DFT results

HSE06 gives SiC (silicon carbide) (#61) (carriers: both) a smallest principal electron effective mass (HSE06) of 0.34 m₀, a HSE06 electron effective mass along the heaviest direction of 0.63 m₀, an assured electron density-of-states effective mass (HSE06) of 0.67 m₀, a HSE06 Fermi surface complexity factor for electrons of 2.1, an assured n-type complexity factor calculated with the HSE06 hybrid functional of 2.1 and a minimum vertical separation between the two lowest conduction bands near the CBM (HSE06) of 0.16 eV.